tetragonal ordered Sc$_{0.5}$Ga$_{0.5}$N in P4/mmm, in the unit cell of ScInN$_2$
functional: PBEsol
remark: doubtful
near-Fermi-level density of states (DOS, window half-width ≈ 0.2 eV): 0.073 states/eV per atom